Compound	Symmetry	Method	Result	experiment
Ta9C8O2	R-3m	r2SCAN+rVV10	volumetric mass density 13.63 g cm⁻³; cohesive energy (E_coh) 8.52 eV atom⁻¹; Fermi-level density of states 0.284 per eV per atom	-
U2MgCaO8	C2/m	PBEsol, at 300 K with vibrations	atomic volume at 300 K with phonon contributions (PBEsol) 13.58 Å3/atom	-
Cu2NiAlO4	P2/m	r2SCAN+U	magnetic moment per atom 0.1 Bohr magnetons per atom	-
Ba2Tl2O5	Pnma	r2SCAN meta-GGA	ΔE for O2 release 2.83 eV per molecule; first-step weight loss due to O2 release 4.2 %	-
InTe2O5F	C2221	r2SCAN meta-GGA	calculated band-gap energy 3.8 eV	-
Cr3F8	P-1	HSE06 hybrid DFT	calculated band-gap energy 3.5 eV	-
Na4LiS2O8F	I-4	HSE06 hybrid DFT	calculated Eg^dir 7.32 eV; volumetric mass density 2.53 g cm⁻³; formation energy with respect to competing phases 31 meV atom⁻¹	-
BiZrSc	I4/mmm	r2SCAN meta-GGA	formation energy per atom -0.6 eV atom⁻¹	-
Cr4Mn2TeSe7	R3m	r2SCAN meta-GGA	volumetric mass density 5.32 g cm⁻³; formation energy with respect to competing phases 10 meV atom⁻¹; cohesive energy (E_coh) 3.73 eV atom⁻¹	-
PtMnF6	R-3	r2SCAN+U	volumetric mass density 5.71 g cm⁻³; formation energy with respect to competing phases -39 meV atom⁻¹	density 5.64 g/cm³ (LiSbF6 type, powder)
Ag3SbTe3	R-3	r2SCAN+rVV10	magnetic moment per atom 0.0 Bohr magnetons per atom	-
Co3Se4	C2/m	DFT (PBE)	magnetic moment per atom 0.2 Bohr magnetons per atom	-